Simulation summary

| Formula | Space group | Theory | Result |
|---|---|---|---|
| BaFeO4 | I41/a | r²SCAN | density 4.61 g/cm³; energy above competing phases 29 meV/atom; cohesive energy 4.87 eV/atom |
| SnNiEr | Pnma | r²SCAN | density 9.71 g/cm³; energy above competing phases -45 meV/atom; states at Fermi level 0.50 per eV per atom |
| CrNaRbO₄ | P31c | r²SCAN | density 2.88 g/cm³; energy above competing phases 34 meV/atom; cohesive energy 4.46 eV/atom |
| inverse perovskite Sr₃GeO | Pnma | r2SCAN+rVV10 | density 4.59 g/cm³; energy above competing phases -22 meV/atom; cohesive energy 4.19 eV/atom |
| AlMoGe | P3₂12 | r²SCAN | density 7.26 g/cm³; energy above competing phases -12 meV/atom; cohesive energy 4.63 eV/atom; states at Fermi level 0.65 per eV per atom |
| Sc4InN3 | P63/mmc | r²SCAN | density 4.93 g/cm³; energy above competing phases -2 meV/atom; cohesive energy 5.88 eV/atom; states at Fermi level 0.24 per eV per atom |
| CrB-type YGe | Cmcm | r²SCAN | density 5.90 g/cm³; energy above competing phases -37 meV/atom; cohesive energy 4.98 eV/atom; states at Fermi level 0.44 per eV per atom |
| PmS₂ | P2₁/c | r²SCAN | density 5.33 g/cm³; energy above competing phases -31 meV/atom |